Task: estimate the DFT-r2SCAN result for the Co-Ga compound Co3Ga7 in Im-3m.
Answer: Fermi-level DOS projected onto Co 3d orbitals (per eV per Co atom) 0.91, Fermi-level DOS projected onto Ga 4s orbitals (per eV per Ga atom) 0.044 and Fermi-level DOS projected onto Ga 4p orbitals (per eV per Ga atom) 0.16

Task: estimate the DFT-r2SCAN result for NaCa2OsO6 (sodium calcium osmium oxide) in P21/c.
Answer: Fermi-level DOS projected onto Ca 3d orbitals (per eV per Ca atom) 0.026, Fermi-level DOS projected onto Os 5d orbitals (per eV per Os atom) 0.70 and Fermi-level DOS projected onto O 2p orbitals (per eV per O atom) 0.12

Task: estimate the DFT-r2SCAN result for the Pd-Ag-Zn compound Pd2Ag2Zn in I4/mmm.
Answer: average QTAIM charge of Pd -0.31 e, average QTAIM charge of Ag 0.06 e and average QTAIM charge of Zn 0.51 e

Task: estimate the DFT-HSE06 result for Nd3ScO6 in R-3 (remark: 4f levels left out).
Answer: calculated band gap 5.78 eV

Task: estimate the DFT-r2SCAN result for Ta4NbGe3 in I4/mcm.
Answer: principal EFG component Vzz at the Ta site -5.42 ×10²¹ V/m², tantalum electric field gradient (EFG) asymmetry parameter 0.07, absolute value of eQV_zz/h at the tantalum nucleus 416 MHz, frequency of the uppermost Ta NQR line 89.0 MHz, principal EFG component Vzz at the Nb site -2.81 ×10²¹ V/m² and niobium electric field gradient (EFG) asymmetry parameter 0.00

Task: estimate the DFT-HSE06 result for Ba3BiPd2O9 (barium bismuth palladium oxide) in C2/c.
Answer: calculated electronic band gap Eg with SOC included 0.00 eV

Task: estimate the DFT-r2SCAN result for Fr2B12H12 in Fm-3.
Answer: calculated band gap 5.70 eV

Q: What does DFT-r2SCAN give for HfCr2Ga4 in I4/mmm?
A: The Ga–Ga nearest-neighbor distance is 2.54 Å, the Cr–Cr nearest-neighbor distance is 2.59 Å and the shortest Hf–Ga bond length is 2.79 Å.

Task: estimate the DFT-HSE06 result for RbFeBP2O8(OH) in P21/c.
Answer: maximum absolute local magnetic moment on Fe (atomic-sphere integration) 4.08 μB

Q: What does DFT-r2SCAN give for Hf6CuAs2 in P-62m?
A: The atomic volume is 18.9 Å³/atom.

Task: estimate the r2SCAN+rVV10 result for AgCd3Cl8 (silver cadmium chloride) in C2/m.
Answer: maximum spin moment within an atomic sphere 0.37 μB

Q: What does DFT-r2SCAN give for the Ba-Y-In compound BaYIn2 in P4/mmm?
A: The second-order elastic constant C11 is 47.3 GPa, the second-order elastic constant C12 is 39.8 GPa, the second-order elastic constant C13 is 28.1 GPa, the second-order elastic constant C33 is 69.3 GPa, the second-order elastic constant C44 is 29.8 GPa and the second-order elastic constant C66 is 39.7 GPa.

Task: estimate the DFT-r2SCAN result for BaNi2P3 (barium nickel phosphide) in Cmcm.
Answer: free-carrier plasma energy without interband screening 3.27 eV, minimum unscreened plasma energy over polarizations 1.58 eV, energy of the lowest-lying plasmon 2.78 eV, extent of the optically clear region above the plasmon energy 0.00 eV, −ε1/ε2 at 633 nm 0.14 and opaque-surface solar absorptance α_sol 52 %

Task: estimate the DFT-r2SCAN result for CaMg(SO4)2 in P-3m1.
Answer: calculated lowest direct bandgap 6.57 eV

Task: estimate the r2SCAN shifted to the HSE06 gap result for Sr2CdNpO6 (strontium cadmium neptunium oxide) in P21/c.
Answer: zero-frequency electronic refractive index 2.03, optical dielectric constant 4.10, index of refraction n for 589 nm light 2.08, zero-frequency electronic birefringence Δn(0) 0.016, birefringence Δn at 589 nm 0.017 and Abbe's number 27

Task: estimate the DFT-r2SCAN result for Hf6NiSn2 in P-62m.
Answer: mean interband ε″ (800–2500 nm) 25